Crystal	Symmetry	Case	Method	Calculated VBM–CBM gap [eV]
KHBr₂	I4/mcm	under +4.5% shear between [001] and [100]	GW (G0W0@r²SCAN)	6.95
Bi₂InS₄Cl	C2/m	-	HSE06	2.43